Computed values

DFT (r2SCAN) run on 4H-SiC (space group P63mc), C on Si's site next to interstitial H, 4H polytype, charge 0, Cs symmetry finished: defect bond length d_H-C (shortest) = 1.099 Å, mean separation of the defect's carbon atom from 3 neighbouring carbon atoms = 1.580 Å, total spin magnetic moment = 1 μ_B